Simulation summary

Q: What does r2SCAN give for wurtzite GaN alloyed with Be and Zr at 16.7% and 16.7% of the cation sites, respectively (stress-free, one quasi-random Ga32Be8Zr8N48 cell) (remark: not checked against measurements)?
A: The c-axis longitudinal speed of sound under open-circuit conditions is 7.37 km/s.